Calculations on a Zn atom (bonded to 3 O; to 4 O without the defect; 1.98 Å from the defect) at an O vacancy (charge 0; the missing O was bonded to 2 In and 2 Zn; nearest metals In at 1.4 Å, Zn at 2.0 Å, Zn at 2.0 Å, Zn at 3.3 Å and Ga at 3.3 Å) in amorphous InGaZnO₄ cooled from the melt at 270 K/ps with DFT (r2SCAN) (remark: such values missed their lab check; a learned potential made the glass; the structure isn't a minimum in HSE06; includes a lasting rearrangement of the glass; the sign means little, as η is near 1) yield a ⁶⁷Zn quadrupole coupling constant (C_Q) of 18.4 MHz and an electric-field-gradient (EFG) asymmetry η of 0.94.